r2SCAN+rVV10 predicts that SnMoS4 (Cm) (+3% biaxial strain in the (100) plane) (remark: doubtful: this method may have relaxed the cell to another structure than the given one) has an average volume per atom of 22 Å^3/atom.
SG4 gives ordered Ba1.5Sr0.5CoPdN (Fmmm) an average volume per atom of 21 Å^3/atom.